Compound; Symmetry; Theory; ρ [g cm⁻³]; Energy above the convex hull of competing phases [meV atom⁻¹]
SrCeGd11Cu3O24; P1; DFT-HSE06; 7.57; 69